Crystal, Space group, Functional, Bulk modulus [GPa]
Mn3Fe2Al3, P63/mcm, r2SCAN, 119